First-principles data

B12 Y1 in Fm-3m, no. 225; DFT-r2SCAN (remark: doubtful); density of electronic states g(E) within roughly 0.4 eV on either side of the Fermi level: 0.073 states/eV per atom
Pb3Si2C in I-4m2; DFT-r2SCAN; density of electronic states g(E) within roughly 0.4 eV on either side of the Fermi level: 0.195 states/eV per atom
C1 N1 Zr2 in Pmmm, no. 47, sulfur atom occupying a nitrogen lattice site (S_{N}), in-plane biaxial strain of +3%, (100) orientation (pseudocubic {110}), 1-in-8 substitution; DFT-r2SCAN; density of electronic states g(E) within roughly 0.4 eV on either side of the Fermi level: 0.252 states/eV per atom
Co1 H3 Zr1 in Cmcm, no. 63, nickel atom occupying a cobalt lattice site (Ni_{Co}), dopant: Ni, 12.5%; DFT (LDA); density of electronic states g(E) within roughly 0.4 eV on either side of the Fermi level: 0.439 states/eV per atom; net μ_spin per cell: 0.000 μ_B; largest atomic spin magnetic moment: 0.000 μ_B
Pt3PdGeSi3 in Pm, Al substituting for Si (next to 2 Ge, 1 Pd and 5 Pt), 16.7% Al; DFT-PBEsol; density of electronic states g(E) within roughly 0.4 eV on either side of the Fermi level: 0.240 states/eV per atom
RhAl2 in P4/mmm, neutral Al vacancy, 24-atom cell; DFT (LDA); density of electronic states g(E) within roughly 0.4 eV on either side of the Fermi level: 0.358 states/eV per atom
SrLaCuO4 in I4mm; DFT-PBE; density of electronic states g(E) within roughly 0.4 eV on either side of the Fermi level: 0.271 states/eV per atom
Fe1 Ni1 Pt1 in Cm, no. 8, neutral vacancy on the nickel sublattice (V_{Ni}) (next to 3 Fe, 3 Ni and 6 Pt), 36-atom simulation cell; DFT-r2SCAN; density of electronic states g(E) within roughly 0.4 eV on either side of the Fermi level: 0.753 states/eV per atom; spin polarisation near the Fermi level: -59.91 %; net μ_spin per cell: 50.8 μ_B; largest atomic spin magnetic moment: 3.267 μ_B